First-principles data

crystal  space group  system  functional  remark  energy of formation [eV per atom]  observed
HfZn₃Al₃  R3̄m  -  SevenNet-0 (machine-learned potential)  -  -0.13  -
As2S5  Fdd2  -  SOGGA11  doubtful: it relaxed to a cell whose proportions differ from the given one's by over 8%  0.02  As2S5 (phase not stated): formation enthalpy = -146 kJ/mol (298 K)
Sc₂Au₂Zn₃  C2/m  -  DFT (PBEsol)  -  -0.55  -
Lu8C3N  R-3m  -  hybrid DFT (HSE06)  -  -0.66  -
CsHS₂O₇  P1̄  -  DFT (LDA)  doubtful: it includes the strain energy of another functional's geometry  -1.69  -
Sn₂PtS₆  C2/m  free-standing 2D crystal, 1 layer  optB86b-vdW  doubtful: it includes the strain energy of another functional's geometry  -0.48  -
ordered Cd₀.₅Zn₀.₅GeO₃  C2/c  -  SevenNet-0 (machine-learned potential)  -  -1.55  -
SrS₂O  Aea2  -  DFT (LDA)  doubtful: it includes the strain energy of another functional's geometry  -1.27  -
AgAu₂VSe₄  P4̄2m  -  DFT (r2SCAN)  -  -0.32  -
TbCo₂B₂  I4/mmm  -  PET-OMat-S (machine-learned potential)  not the ground state  -0.56  -
Cu₃In₂GaSe₆  C2  -  AM05  doubtful: it includes the strain energy of another functional's geometry  -0.38  -
ZrTiTe₃  P2₁/m  -  r²SCAN+D3(BJ)-ATM  -  -0.97  -
Hf₃Pd₅  P4/mmm  -  r²SCAN+D3(BJ)-ATM  doubtful: it includes the strain energy of another functional's geometry  -0.80  -
Hf₂ZrAlN  Cmc2₁  -  PET-OMAD-S (machine-learned potential)  -  -1.06  -
ordered Cd₀.₅Zn₀.₅S  Pmc2₁  -  r²SCAN+D3(BJ)  -  -0.93  -
Ni₃Cu₂Ga  P3̄m1  -  hybrid DFT (HSE06)  doubtful: it includes the strain energy of another functional's geometry  -0.14  -
ordered Ge₀.₂₅Si₀.₇₅  Pmmn  -  SCAN  doubtful: it includes the strain energy of another functional's geometry  0.02  -
Cs2In2As2O  C2/m  -  hybrid DFT (HSE06)  -  -0.82  -
FeCuTi₄Si₄  Cm  -  DFT (r2SCAN)  -  -0.61  -
ZrPt₂S₆  C2/m  free-standing 2D crystal, 1 layer  SevenNet-l3i5+D3(BJ) (machine-learned potential)  -  -0.71  -
Sr₃MgIn  Cmcm  -  optPBE-vdW  doubtful: it includes the strain energy of another functional's geometry  -0.24  -
BaCa₂MgSnSiO₈  P3  -  DFT (LDA)  doubtful: it includes the strain energy of another functional's geometry  -3.08  -
Ba₃Pd₇In₂  C2/m  -  r²SCAN-L  doubtful: it includes the strain energy of another functional's geometry  -0.61  -
Nb3W2Mo4  P-3m1  -  hybrid DFT (HSE06)  doubtful: it includes the strain energy of another functional's geometry  -0.11  -